Computed values

Within HSE06, the (101) face of alpha-La2S3 (top layer La (out of LaS), then S (out of LaS) and S, from the bulk band edges) is found to have an electron affinity of 3.29 eV.
Within r²SCAN, the (010) face of gamma-TeO2 (top layer Te, then O, from the bulk band edges) is found to have an electron affinity of 2.43 eV.
Within HSE06, the (11-20) face of rhombohedral magnesium mercury telluride MgHgTe2 [R3m] (top layer MgHgTe2, then MgHgTe2, from the bulk band edges) is found to have an electron affinity of 4.58 eV.
The (001) face of Magnéli phase V3O5 [P2/c] (top layer a half layer of O, then 2 O and 2 V, from the bulk band edges) was studied in r²SCAN+U, where its electron affinity equals 4.49 eV.